DFT results

S6 Sn2 Ta1 (C2/m), two-dimensional (2D) nanosheet, 2 layers | r²SCAN | density of states within about 0.2 eV of the Fermi energy 0.174 states/eV per atom
HgSn3SbAs (P21/m), (010) surface, 8.2 Å film | r2SCAN+D3(BJ)-ATM | density of states within about 0.2 eV of the Fermi energy 0.320 states/eV per atom
Hf1 N5 Y4(110) slab (I4/m), 10.7 Å film | HSE12s | density of states within about 0.2 eV of the Fermi energy 0.249 states/eV per atom
ordered Ta₀.₈Nb₀.₂ (I4/m) | rev-vdW-DF2 | density of states within about 0.2 eV of the Fermi energy 1.381 states/eV per atom
C2 Cr4 P1 Zn1(112̄0) slab (P6̄m2), 4.3 Å film | GGA-PBEsol | density of states within about 0.2 eV of the Fermi energy 0.779 states/eV per atom | spin polarization near EF -3.05 % | largest atomic spin magnetic moment 0.925 μB
Pt1 Si2 Zr2(100) slab (Immm), 5.7 Å film | r2SCAN+SOC | density of states within about 0.2 eV of the Fermi energy 0.665 states/eV per atom
Ir1 Ni1 Sb2 Sr1, (100)-cut slab, about 11 Å thick (on the ordered crystal's own axes) | r²SCAN | density of states within about 0.2 eV of the Fermi energy 0.620 states/eV per atom
As2 Co1 Rh1(010) slab (P2₁/m), 3.5 Å film | r2SCAN+rVV10 (remark: doubtful) | density of states within about 0.2 eV of the Fermi energy 0.607 states/eV per atom
InTeS (Cmcm), (110) surface, 11.3 Å film | r²SCAN | density of states within about 0.2 eV of the Fermi energy 0.209 states/eV per atom
Mg1 Ti5(112̄0) slab (P6̄m2), 5.8 Å film | r²SCAN | density of states within about 0.2 eV of the Fermi energy 1.108 states/eV per atom
hafnium monoboride(001) slab (Cmcm), 9.6 Å film | optB86b-vdW | density of states within about 0.2 eV of the Fermi energy 0.724 states/eV per atom
Ru1 Ti2 W1(110) slab (P4/mmm), 10.9 Å film | r2SCAN+SOC | density of states within about 0.2 eV of the Fermi energy 1.079 states/eV per atom
Y5Ir2 (C2/c), (001) surface, 7.1 Å film | r²SCAN | density of states within about 0.2 eV of the Fermi energy 0.964 states/eV per atom
Ti2Ge (P4/nmm), (101) surface, 9.7 Å film | HSEsol | density of states within about 0.2 eV of the Fermi energy 0.664 states/eV per atom
Hf1 Ir2 Sc1(110) slab (P4/mmm), 11.0 Å film | vdW-DF-cx | density of states within about 0.2 eV of the Fermi energy 0.694 states/eV per atom
Mg2 Pd1(101) slab (I4/mcm), 10.5 Å film | MS-PBEl | density of states within about 0.2 eV of the Fermi energy 0.424 states/eV per atom